Computed values

PBEsol predicts that CuAu$_3$ (space group Pm$\bar{3}$m, no. 221) (biaxially strained by -2% in the (110) plane) has a theoretical E$_g$ of 0.00 eV. Experiment gives unstrained CuAu3 (ordered L1_2, Pm-3m) a band gap of 0 eV (metallic, no gap).